When a surface Ru atom (bonded to O and 9 Ru, and to In of the adsorbate; 1.2 Å below the adsorbate-free surface's top heavy atom; one of 3 alike) beside reacted InCl3 (split into In (on Ru) and 3 × Cl (on Ru)) on Ru(0001), with a quarter layer of O in hcp hollows (2×2) (coverage 0.99 per nm²) is calculated with r²SCAN ΔSCF on r²SCAN+rVV10 geometries (remark: its lab check passed, but had no case like this; other products may be lower), the Ru 3d5/2 XPS peak position on a Fermi-referenced binding-energy scale calibrated with one measured line is 280.02 eV, the ruthenium 3d5/2 core-electron binding energy shift (ΔCEBE) from the same level in the substrate is 0.03 eV, the Ru 3d5/2 BE shift from the substrate line (initial-state part only) is 0.10 eV and the Ru 3d5/2 final-state shift vs. the substrate line is -0.07 eV.

We ran RPBE ΔSCF on r²SCAN+rVV10 geometries on a surface Ru atom (bonded to H, 6 Al and 4 Ru, and to C of the adsorbate; 0.1 Å above the adsorbate-free surface's top heavy atom; one of 2 alike) beside reacted GaMe3 (split into CH3Ga (on Ru), CH3 (on Ru) and CH3 (on Al and Ru)) on clean RuAl(110) (surface coverage 1.00 nm⁻²) (remark: its lab check passed, but had no case like this; its calibration, in a metal, may not carry over; other products may be lower) and found that its Ru 3d5/2 XPS peak position on a Fermi-referenced binding-energy scale calibrated with one measured line is 278.80 eV.